[MACE-MPA-0 (machine-learned potential)] ZnPd2Ba6 (P-31m, no. 162) (remark: without LO-TO splitting): maximum zone-center phonon frequency (no LO-TO splitting) = 95 cm⁻¹
[DFT (r2SCAN)] IrLi5O4 (C2/m, no. 12), neutral lithium vacancy defect (Vac_Li) (site 2 of 3), pure-element reservoirs, 30-atom supercell (remark: doubtful: it includes the strain energy of another functional's geometry): formation energy E_f = 2.61 eV
[MS-B86bl] NiPdGe (P4/nmm, no. 129), antimony-for-palladium substitution (Sb_Pd), substituted fraction x = 1/8 (remark: doubtful: it includes the strain energy of another functional's geometry): substitution energy = 3.15 eV
[DFT (PBEsol)] Pd2ZrMg, (110) film, thickness: approx. 9 Å (remark: doubtful): density of states within about 0.2 eV of the Fermi energy = 0.696 states/eV per atom
[DFT (PBEsol)] zinc selenide (Pmmn, no. 59), (100) surface, t_film = 4.0 Å: conduction band minimum below the vacuum level = 3.53 eV [measured: ZnSe (F-43m): electron affinity 4.09 eV (approximate value)]
[RS-DDH] TlScK2I6 (R3, no. 146), selenium-for-iodine substitution (Se_I) (site 2 of 2), substituted fraction x = 1/24: calculated HOMO-LUMO gap = 2.395 eV, net spin magnetisation per cell = 1 μB, largest single-site spin moment (m_max) = 0.508 μB
[hybrid DFT (HSE06)] SnInY4C2 (P-6m2, no. 187), (11-20) surface, t_film = 8.9 Å (remark: doubtful): density of states within about 0.2 eV of the Fermi energy = 0.349 states/eV per atom
[r²SCAN+D3(BJ)-ATM] B2NP (Pmn2_1, no. 31), (100) surface, t_film = 10.0 Å: surface energy = 0.18 J m⁻²
[DFT (r2SCAN)] PdTe2O5 (C2/c), neutral O interstitial, 32-atom cell, from the pure elements: formation energy E_f = 0.98 eV
[optB88-vdW] palladium selenite (C2/m, no. 12), sheet, 3-layer-thick film: VBM depth below vacuum = 5.08 eV
[hybrid DFT (HSE06)] GaAl2N3 (Cc): unit-cell edge length a = 5.399 Å, cell length b = 9.352 Å, c = 5.400 Å, calculated density = 4.282 g/cm^3, mean NN distance = 1.896 Å, conventional unit cell angle β = 109.5 °
[EAM (force field)] CuAg4 (Cmcm, no. 63), (001) surface, t_film = 8.0 Å: surface energy = 0.96 J m⁻²
[hybrid DFT (HSE06)] RuMoNbC (P-6m2, no. 187), (11-20) surface, t_film = 4.5 Å: work function φ = 3.84 eV
[DFT (r2SCAN)] Ir5Ca2B4 (Fmmm, no. 69), copper-for-iridium substitution (Cu_Ir) (site 3 of 3), substituted fraction x = 1/15: unit-cell edge length a = 5.466 Å, cell length b = 9.880 Å, c = 11.22 Å, mean distance between the dopant and its 4 nearest neighbours = 2.179 Å, ΔV_atom/V_atom = -0.368 %
[DFT (PBEsol)] Cu3AsS4 (P-43m, no. 215), tungsten-for-arsenic substitution (W_As), substituted fraction x = 1/4: substitution energy = -0.86 eV
[HSEsol] hexagonal zirconium monoxide, lithium-for-zirconium substitution (Li_Zr) (3-fold site), substituted fraction x = 1/18: density of states within about 0.4 eV of the Fermi energy = 0.185 states/eV per atom